| formula | system | theory | remark | result |
|---|---|---|---|---|
| (0001)-oriented β-Si3N4 functionalized with OH (6.0 nm⁻²) and NH (6.0 nm⁻²) | ordered monolayer of the aminosilane C15H35NSi (O-H* + R-SiMe2(NMe2) → O-SiMe2R* + HNMe2, R = undecyl), 2 × 10¹⁴ molecules/cm², 1 per cell | rev-vdW-DF2 | - | n(gauche) for the tail bonds 0 per cell; avg. no. of bonds to substrate 1 per molecule; adsorbate silicon to surface oxygen bond length 1.68 Å |
| alpha-phase Al2O3 with a clean exposed (0001) plane | ordered monolayer of the sulfonic acid C4H10O3S (R-SO3H → RSO3* + H*, R = butyl, H* on a surface anion), 2.56 × 10¹⁴ molecules/cm², 1 per cell | rev-vdW-DF2 | - | n(gauche) for the tail bonds 0 per cell; avg. no. of bonds to substrate 1 per molecule; adsorbate oxygen to surface aluminum bond length 1.80 Å |
| clean Cu(100) | ordered monolayer of the phosphonic acid C18H39O3P (R-PO(OH)2 → RPO3H* + ½ H2, R = octadecyl), 4.51 × 10¹⁴ molecules/cm², 2 per cell | rev-vdW-DF2 | - | n(gauche) for the tail bonds 0 per cell; avg. no. of bonds to substrate 2.5 per molecule; average adsorbate–substrate bond length d(O–Cu) 2.05 Å |
| clean W(110) | ordered monolayer of the sulfonic acid C8H18O3S (R-SO3H → RSO3* + ½ H2, R = octyl), 3.54 × 10¹⁴ molecules/cm², 1 per cell | rev-vdW-DF2 | - | n(gauche) for the tail bonds 0 per cell; avg. no. of bonds to substrate 3 per molecule; average adsorbate–substrate bond length d(O–W) 2.26 Å |
| clean TiN(100) | ordered monolayer of the phosphonic acid C8H19O3P (R-PO(OH)2 → RPO3* + H2, R = octyl), 3.2 × 10¹⁴ molecules/cm², 2 per cell | rev-vdW-DF2 | - | n(gauche) for the tail bonds 0 per cell; avg. no. of bonds to substrate 3 per molecule; average adsorbate–substrate bond length d(O–Ti) 2.01 Å |
| clean Co(0001) | ordered monolayer of the carboxylic acid C5H10O2 (R-COOH → RCOO* + ½ H2, R = butyl), 3.81 × 10¹⁴ molecules/cm², 1 per cell | rev-vdW-DF2 | - | n(gauche) for the tail bonds 0 per cell; avg. no. of bonds to substrate 2 per molecule; average adsorbate–substrate bond length d(O–Co) 1.97 Å |
| bare Cu2O(111) | ordered monolayer of the thiol C6H5F9S (R-SH → RS* + H*, R = 1H,1H,2H,2H-perfluorohexyl, H* on a surface anion), 1.61 molecules per nm², 1 per cell | rev-vdW-DF2 | a non-stoichiometric surface may be more stable; includes a rearrangement of the surface | n(gauche) for the tail bonds 0 per cell; avg. no. of bonds to substrate 2 per molecule; average adsorbate–substrate bond length d(S–Cu) 2.17 Å |
| clean Mo(110) | ordered monolayer of the phosphonic acid C8H19O3P (R-PO(OH)2 → RPO3* + H2, R = octyl), 4.77 × 10¹⁴ molecules/cm², 1 per cell | rev-vdW-DF2 | - | n(gauche) for the tail bonds 0 per cell; avg. no. of bonds to substrate 3 per molecule; average adsorbate–substrate bond length d(O–Mo) 2.04 Å |
| pristine (101) face of TiO2 in the anatase structure | ordered monolayer of the amine C4H11N (R-NH2 → RNH2*, R = butyl), 3.45 × 10¹⁴ molecules/cm², 2 per cell | rev-vdW-DF2 | - | n(gauche) for the tail bonds 0 per cell; avg. no. of bonds to substrate 1 per molecule; average adsorbate–substrate bond length d(N–Ti) 2.31 Å |
| bare (-111) surface of the monoclinic polymorph of HfO2 | ordered monolayer of the thiol C10H5F17S (R-SH → RS* + H*, R = 1H,1H,2H,2H-perfluorodecyl, H* on a surface anion), 2.29 × 10¹⁴ molecules/cm², 1 per cell | rev-vdW-DF2 | - | n(gauche) for the tail bonds 0 per cell; avg. no. of bonds to substrate 2 per molecule; average adsorbate–substrate bond length d(S–Hf) 2.74 Å |
| clean Ag(111) | ordered monolayer of the phosphonic acid C12H27O3P (R-PO(OH)2 → RPO3H* + ½ H2, R = dodecyl), 3.47 × 10¹⁴ molecules/cm², 1 per cell | rev-vdW-DF2 | - | n(gauche) for the tail bonds 0 per cell; avg. no. of bonds to substrate 3 per molecule; average adsorbate–substrate bond length d(O–Ag) 2.40 Å |
| clean Ru(0001) | ordered monolayer of the carboxylic acid C9H18O2 (R-COOH → RCOO* + ½ H2, R = octyl), 3.97 × 10¹⁴ molecules/cm², 1 per cell | rev-vdW-DF2 | - | n(gauche) for the tail bonds 0 per cell; avg. no. of bonds to substrate 2 per molecule; average adsorbate–substrate bond length d(O–Ru) 2.10 Å |
| bare Au(111) | ordered monolayer of the carboxylic acid C9H18O2 (R-COOH → RCOO* + ½ H2, R = octyl), 3.92 molecules per nm², 2 per cell | rev-vdW-DF2 | without the herringbone reconstruction | n(gauche) for the tail bonds 0 per cell; avg. no. of bonds to substrate 2 per molecule; average adsorbate–substrate bond length d(O–Au) 2.25 Å |
| clean Ta(110) | ordered monolayer of the phosphonic acid C4H11O3P (R-PO(OH)2 → RPO3H* + ½ H2, R = butyl), 5.21 × 10¹⁴ molecules/cm², 2 per cell | rev-vdW-DF2 | a proton has passed between the heads, so the equation gives their average form | n(gauche) for the tail bonds 0 per cell; avg. no. of bonds to substrate 2 per molecule; average adsorbate–substrate bond length d(O–Ta) 2.15 Å |
| H:Ge(100)-(2×1) with one Ge–H bond per dimer atom | ordered monolayer of the alkyne C12H5F17 (Ge-H* + R-C≡CH → Ge-CH=CHR*, R = 1H,1H,2H,2H-perfluorodecyl), 3.13 × 10¹⁴ molecules/cm², 2 per cell | rev-vdW-DF2 | - | n(gauche) for the tail bonds 0 per cell; avg. no. of bonds to substrate 1 per molecule; average adsorbate–substrate bond length d(C–Ge) 1.95 Å |
| bare wurtzite ZnO(10-10) | ordered monolayer of the phosphonic acid C8H19O3P (R-PO(OH)2 → RPO3H* + H*, R = octyl, H* on a surface anion), 2.98 × 10¹⁴ molecules/cm², 1 per cell | rev-vdW-DF2 | - | n(gauche) for the tail bonds 0 per cell; avg. no. of bonds to substrate 2 per molecule; average adsorbate–substrate bond length d(O–Zn) 1.96 Å |
| H:Si(100)-(2×1) with one Si–H bond per dimer atom | ordered monolayer of the alkene C8H7F9 (Si-H* + R-CH=CH2 → Si-CH2CH2R*, R = 1H,1H,2H,2H-perfluorohexyl), 3.38 × 10¹⁴ molecules/cm², 2 per cell | rev-vdW-DF2 | - | n(gauche) for the tail bonds 0 per cell; avg. no. of bonds to substrate 1 per molecule; average adsorbate–substrate bond length d(C–Si) 1.91 Å |
| bare (001) surface of the monoclinic polymorph of WO3 | ordered monolayer of the carboxylic acid C11H5F17O2 (R-COOH → RCOO* + H*, R = 1H,1H,2H,2H-perfluorodecyl, H* on a surface anion), 3.69 × 10¹⁴ molecules/cm², 2 per cell | rev-vdW-DF2 | protons moved, so the layer isn't quite the equation's product | n(gauche) for the tail bonds 0 per cell; avg. no. of bonds to substrate 1 per molecule; average adsorbate–substrate bond length d(O–W) 2.23 Å |
| 4H-SiC(0001), with one OH on each top Si atom | ordered monolayer of the silanetriol C12H28O3Si (O-H* + R-Si(OH)3 → O-Si(OH)2R* + H2O, R = dodecyl), 4.07 × 10¹⁴ molecules/cm², 1 per cell | rev-vdW-DF2 | on the hexagonally stacked one of this polytype's two terraces; the silanes aren't cross-linked | n(gauche) for the tail bonds 0 per cell; avg. no. of bonds to substrate 1 per molecule; adsorbate silicon to surface oxygen bond length 1.65 Å |
| bare (-111) surface of the monoclinic polymorph of ZrO2 | ordered monolayer of the amine C4H11N (R-NH2 → RNH2*, R = butyl), 2.25 × 10¹⁴ molecules/cm², 1 per cell | rev-vdW-DF2 | - | n(gauche) for the tail bonds 0 per cell; avg. no. of bonds to substrate 1 per molecule; adsorbate nitrogen to surface zirconium bond length 2.39 Å |